Crystal  Case  Functional  Remark  Result
rock-salt TiN(001) barrier layer of 6 atomic planes between fcc Cu(111) leads  bottom-to-top order, 5:3:5 commensurate interface supercell (surface cells per layer), max. strain 2.3%, layer-to-layer twist of close-packed rows 14°, then 14°, top and bottom electrodes aligned  DFT (r2SCAN)  an idealized interface  spacing between the terminal TiN plane and the first plane of the upper Cu 2.40 Å; shortest N-Cu contact at the top Cu-on-TiN interface 2.13 Å; shortest Ti-Cu contact at the top Cu-on-TiN interface 2.63 Å
fcc Ir(111) / 4 atomic planes of fcc Al(111) / fcc Ir(111) junction  listed from the bottom up, strained by up to 2.5%, close-packed rows parallel, the two leads twinned  DFT (r2SCAN)  an idealized interface; a layer is distorted or partly rebuilt  d_interlayer (bottom Ir/Al) 2.01 Å; Ir–Al distance of closest approach between the Al interlayer and the Ir beneath it 2.56 Å